Computed values

[PBEsol on HSE06 geometries] 3C-SiC [F-43m], Ru on Si's site, 3C polytype, charge +1, spin 1/2, about D2d symmetry, nucleus: Si with 4 C at 1.88 to 1.92 Å, 3.11 Å from the atom with the most spin, mean of 4 alike: spin density integrated over the atom's Voronoi cell = 0.021 electrons
[DD-PBE0 on HSE06 geometries] baddeleyite-type hafnium(IV) oxide, yttrium incorporated on the hafnium sublattice paired with sulfur incorporated on the oxygen sublattice, charge 0, spin 1/2, on the O site with 3 Hf at a mean 2.08 Å, about C1 symmetry, nucleus: Hf with 7 O at 2.06 to 2.27 Å and 1 S at 2.76 Å, 2.76 Å from the atom with the most spin (remark: this charge is never the stable one): spin density integrated over the atom's Voronoi cell = -0.006 electrons
[PBEsol on HSE06 geometries] hafnium zirconate [Pc], interstitial oxygen paired with tantalum incorporated on the hafnium sublattice, polar orthorhombic phase, Hf and Zr in alternate (001) planes, charge -2, spin 1/2, about C1 symmetry, nucleus: Hf with 8 O at 2.10 to 2.59 Å, 3.32 Å from the atom with the most spin: spin density integrated over the atom's Voronoi cell = 0.046 electrons